Calculated properties

Compound & Space group & System & Method & Remark & Result \\
\hline
MgScGaSe4 & P222, no. 16 & - & DFT-LDA & - & incompressibility 36 GPa \\
Co2WSi2 & I4/mmm, no. 139 & (100)-oriented surface, 5.3 Å slab & r2SCAN meta-GGA & - & work function Φ 4.86 eV \\
trirutile-type MgBi2O6 & - & Mn-for-Bi substitution, site fraction 1/8 & r2SCAN+rVV10 & - & net spin magnetization integrated over the cell 2.009 μ_B; largest local magnetic moment (spin contribution) 2.513 μ_B \\
ZrPtS3Te & P3m1, no. 156 & neutral Te vacancy defect, 24-atom supercell, elemental reference states & PET-OMat-S (machine-learned potential) & doubtful: it includes the strain energy of another functional's geometry & formation enthalpy 1.27 eV \\
Mg4La2PdAu & Amm2 & Cu substituting for Au, 1 in 4 & r2SCAN+rVV10 & - & density of states within about 0.4 eV of the Fermi energy 0.564 states/eV per atom \\
Cd5Zn2Se7 & R3m, no. 160 & Te-for-Se substitution (site 3 of 7), site fraction 1/21 & DFT-LDA & doubtful: it includes the strain energy of another functional's geometry & substitution energy E_sub 0.29 eV \\
ordered LiTa1.75Nb1.25O8 & P1, no. 1 & - & vdW-DF-cx & doubtful & direction-averaged hole mass mh (harmonic mean) 2.101 mₑ \\
ordered CuGa0.75Al0.25O2 & P-3m1, no. 164 & N-for-O substitution (site 1 of 4), 12.5% N doping & optPBE-vdW & doubtful: the moment doesn't fit the electron count, so bands are partly filled on this k-mesh & net spin magnetization integrated over the cell 0.868 μ_B; largest local magnetic moment (spin contribution) 0.377 μ_B \\
Ta5Rh & P4/mmm, no. 123 & Mn-for-Ta substitution (site 2 of 3), site fraction 1/20 & AM05 & - & density of states within about 0.4 eV of the Fermi energy 0.887 states/eV per atom; spin polarisation of the electronic states near the Fermi level 5.98 %; net spin magnetization integrated over the cell 3.435 μ_B; largest local magnetic moment (spin contribution) 3.147 μ_B \\
V4SnC2Se & P-6m2 & (11-20) surface, 6.2 Å film & GGA-PBEsol & - & work function Φ 4.25 eV \\
ZrNiSi & Pnma & - & MS-PBEl & - & density of states within about 0.4 eV of the Fermi energy 0.439 states/eV per atom \\
Zr2I2BrCl & P1 & - & r2SCAN+D3(BJ) & - & formation energy from the elements -1.54 eV/atom \\